Computed values

Ru (space group P63/mmc), Al-Cl pair (Al on Ru's site and Cl off-centre on a vacant Ru site), 96-site supercell, 3.08 Å apart, on lattice sites 2.65 Å apart, sharing no host neighbours, Cl beside 3 Ru
functional: r2SCAN
change in relaxation volume upon pair formation: 0.0 Å^3
largest displacement among the host lattice atoms: 0.09 Å
Bader charge on Al: 1.90 e
shortest Al-Ru interatomic distance: 2.67 Å
Al off-site displacement: 0.01 Å
Bader charge on Cl: -0.48 e